Ca2CoIn8 (P4/mmm, No. 123), Va(Ca) (q = 0) defect, 33-atom cell, from the pure elements | DFT-PBEsol | ΔE_f: 1.96 eV
V3GaO8 (Cm, No. 8), Ti(V) defect (site 1 of 3), 16.7% Ti | PBE0 | total spin moment per cell: 3 μ_B | largest single-site spin moment (m_max): 1.023 μ_B
SrPd4Bi2 (I4/mcm, No. 140), Bi(Pd) (q = 0) defect, 28-atom cell, from the pure elements | r²SCAN+D3(BJ)-ATM+SOC (remark: doubtful: it includes the strain energy of another functional's geometry) | ΔE_f: 1.08 eV
BaAg2In2 (100) surface (P4/nmm, No. 129), 4.8 Å film | DFT-HSE06 (remark: doubtful: the cells may differ in a second way, such as a distortion that only some of them made, so their differences needn't come from the stated change) | work function Φ: 3.47 eV
BaHSI (P6_3mc, No. 186) | DFT-PBEsol | lattice parameter a: 5.185 Å | length of lattice vector c: 11.10 Å
RhIr2Te6 (100) surface (C2/m, No. 12), 10.0 Å film | DFT-PBEsol | electronic density of states near the Fermi level (within about 0.2 eV): 0.482 states/eV per atom
Mn3Ir3Co3Pb2Si (Imm2) | MACE-MPA-0 (machine-learned potential) (remark: doubtful: it relaxed to a cell whose proportions differ from the given one's by over 8%) | bulk elastic modulus: 175 GPa
CdInPSe, thin (11-20)-oriented layer, about 8 Å thick (on the ordered crystal's own axes), with Sb for the outermost P | optB86b-vdW | ionisation energy: 5.18 eV
ScZrTe (P4/nmm, No. 129) | vdW-DF | electronic density of states near the Fermi level (within about 0.2 eV): 0.711 states/eV per atom
monoclinic barium orthotitanate, Hf(Ti) defect, 1 in 4 | DFT-HSE06 (remark: doubtful: two programs disagree under PBEsol) | energy of substitution: 0.46 eV
CsCl-type iron monosilicide (110) surface, 17.4 Å film | r²SCAN+rVV10 (remark: doubtful: it includes the strain energy of another functional's geometry) | E_surf: 2.17 J/m²
PtAu (R-3m, No. 166) | DFT-HSE06 | electronic density of states near the Fermi level (within about 0.4 eV): 0.416 states/eV per atom